Rb3Na3Cd6AsP5 (P31m) by SCAN0 => calculated E$_{gap}$ 1.7 eV
ordered Ta$_{1.25}$Nb$_{0.75}$MnIn (#107) by vdW-DF2 => mean density of states in a window of roughly ±0.4 eV centred on E$_F$ 0.808 states/eV per atom
In4HgTe3 (Fmmm) by HSE06 (remark: doubtful: it includes the strain energy of another functional's geometry) => energy relative to the P2/c ordering 55.09 meV per atom
NaLi5O6 (R32) by r2SCAN => formation energy per atom -1.5 eV/atom
Cd6S2SeTe3 (Cm), +1% biaxial strain in the (001) plane by WC => calculated E$_g$^dir 0.277 eV
TaNb2VN4 (Pmm2) by WC (remark: without LO-TO splitting) => highest-frequency Γ mode without LO–TO splitting 656 cm-1
TlAlPAs (#8) by r2SCAN => effective mass of electrons 0.07 mₑ
intermetallic Zr$_4$Cr$_2$IrRh (#123) by PBEsol => net magnetization 0.2 Bohr magnetons per atom
intermetallic Zr$_3$Ir$_2$PdAl$_3$ (#189) by r2SCAN => density 8.952 g/cc, mean distance to the closest neighbouring atom 2.666 Å, lattice parameter a 7.133 Å, c-axis lattice parameter 3.559 Å, average Ir-site bond length (9 nearest neighbors) 2.760 Å
Ti$_8$C$_2$N$_3$ (#12) by SCAN => mean density of states in a window of roughly ±0.4 eV centred on E$_F$ 0.505 states/eV per atom
intermetallic Li$_4$RhAg$_3$ (#166) by PET-MAD-S 1.6 (machine-learned potential) => formation energy per atom -0.1 eV/atom
intermetallic HfFe$_2$Al (#225), -2% strain applied along the [110] axis by PBEsol => density 10.08 g/cc, mean distance to the closest neighbouring atom 2.547 Å, shortest center-to-vertex distance in the Hf coordination polyhedron 2.553 Å, maximum first-shell Hf–neighbour separation r$_{max}$ 2.587 Å, strain averaged over the two transverse directions 0.563 %
Fe$_3$IrN (iron iridium nitride) (#221) by r2SCAN (remark: doubtful) => C$_{11}$ 339.7 GPa, C$_{12}$ 180.5 GPa, C$_{44}$ -16.42 GPa
TaCr2 (Fd-3m) by rMS-RPBEl => mean density of states in a window of roughly ±0.2 eV centred on E$_F$ 0.932 states/eV per atom
Na$_2$ZnSnTe$_4$ (sodium zinc tin telluride) (#82) by HSE06 => lattice parameter a 7.157 Å, c-axis lattice parameter 11.35 Å, density 4.230 g/cc, mean distance to the closest neighbouring atom 2.786 Å
C$_4$Cl$_6$ (#12), at 3 gigapascals by DD-RSH-CAM => calculated E$_{gap}$ 7.1 eV